First-principles data

r2SCAN gives a (110)-oriented GeO4Zr surface (I41/a, no. 88) (O-terminated, with O and ZrGe beneath, from the bulk band edges) an ionization potential of 7.81 eV.
r2SCAN predicts that a (101)-oriented O4VYb surface (I41/amd, no. 141) (Yb-terminated, with 2 O beneath) has a surface energy of 1.02 J/m2.
HSE06 gives titanium interstitial migration in Si (+1 charge state, unpaired electrons: 3) a migration energy barrier for 3D percolation of 1.93 eV.
r²SCAN with HSE06 band edges gives substitutional molybdenum on the arsenic site in As2O9Zn4 (P21/c, no. 14) (4e position (0.34, 0.5, 0.73), grown under conditions most conducive to this defect) (remark: further charges may be stable) an energy of formation for net charge +1 with the electron chemical potential at the VBM of -2.11 eV, an energy of formation for net charge 0 with the electron chemical potential at the VBM of 0.90 eV and an energy of formation for net charge -1 with the electron chemical potential at the VBM of 4.75 eV.
r2SCAN gives a neutral boron vacancy in B6O16Si2Sr3 (P-1, no. 2) (2i site at (0.47, 0.31, 0.96), B-rich conditions) a formation energy without structural relaxation of 10.85 eV and a change in net magnetic moment of 1 μ_B.
r²SCAN+rVV10 with HSE06 band edges predicts that a native beryllium interstitial in BeCd3Te4 (I-42m, no. 121) (remark: further charges may be stable) has a (2+/0) charge transition level above the VBM of 1.56 eV and a (2+/0) charge transition level below the CBM of 0.50 eV.
r²SCAN with HSE06 band edges predicts that a phosphorus-on-silicon antisite in CuP3Si2 (Cc, no. 9) (Wyck. 4a, frac. coords. 0.48 0.08 0.5, most defect-favoring growth limit) has an energy of formation for net charge +1 with the electron chemical potential at the VBM of 0.44 eV, an energy of formation for net charge 0 with the electron chemical potential at the VBM of 1.39 eV and an energy of formation for net charge -1 with the electron chemical potential at the VBM of 2.51 eV.
HSE06 predicts that a gallium vacancy in ordered Ba0.5Ca0.5Ga2O4 (Imm2, no. 44) has a (-/3-) charge transition level above the VBM of 3.13 eV and a (-/3-) charge transition level below the CBM of 1.79 eV.